DFT results

Within HSE06, the SnIn6Au2 (10-10) surface (P-3m1) (12.1 Å thin film) (remark: doubtful: it includes the strain energy of another functional's geometry) is found to have a surface energy of 0.58 J/m².
Within PET-MAD-S 1.6 (machine-learned potential), the Mo3WNb (1 0 0) surface (I4mm) (11.1 Å thin film) is found to have a surface energy of 3.40 J/m².
the AuLiS2 (1 0 0) surface (C2/m) (16.8 Å thin film) was studied in MS0, where its surface energy equals 0.19 J/m².
Within r2SCAN+SOC, the (101) surface of Cs2Ga3 (I4/mmm) (5.8 Å film) (remark: doubtful: it includes the strain energy of another functional's geometry) is found to have a surface energy of 0.15 J/m².
the CuNi3Co2 (0001) surface (P-3m1) (12.1 Å thin film) was studied in SOGGA (remark: doubtful: it includes the strain energy of another functional's geometry), where its surface energy equals 2.21 J/m².
Within HSE06, the NbZr2HfN4 (11-20) surface (R-3m) (8.0 Å thin film) (remark: doubtful: it includes the strain energy of another functional's geometry) is found to have a surface energy of 2.76 J/m².
Within PBEsol, the (010) surface of Pb4SnSe4Te (Cm) (8.7 Å film) is found to have a surface energy of 0.35 J/m².
Within HISS, the AlAu2 (0 1 0) surface (Cmc2_1) (4.4 Å thin film) (remark: doubtful: it includes the strain energy of another functional's geometry) is found to have a surface energy of 1.12 J/m².
Within HSE06, the Al2ZnNi3 (1 1 0) surface (P4/mmm) (6.1 Å thin film) (remark: doubtful: it includes the strain energy of another functional's geometry) is found to have a surface energy of 1.65 J/m².
Within PET-OMat-S (machine-learned potential), the InRh2Ba (11-20) surface (R-3m) (11.5 Å thin film) is found to have a surface energy of 0.87 J/m².
the NiMgSi (1 0 0) surface (P4/nmm) (3.8 Å thin film) was studied in r2SCAN, where its surface energy equals 1.34 J/m².
the Al3NiTa2 (10-10) surface (P6_3/mmc) (13.2 Å thin film) was studied in r2SCAN, where its surface energy equals 2.38 J/m².
the RhLaGe (0 0 1) surface (C2/m) (20.7 Å thin film) was studied in r2SCAN, where its surface energy equals 0.87 J/m².
The (100) surface of RuIn3 (P42/mnm) (10.5 Å film) was studied in HSE06 (remark: doubtful: it includes the strain energy of another functional's geometry), where its surface energy equals 1.64 J/m².
the rubidium difluoroiodate (1 0 0) surface (Pca2_1) (4.2 Å thin film) was studied in PBEsol, where its surface energy equals 0.15 J/m².
Within mBEEF, the Ni3Pd (1 1 0) surface (P4/mmm) (5.5 Å thin film) (remark: doubtful: it includes the strain energy of another functional's geometry) is found to have a surface energy of 1.86 J/m².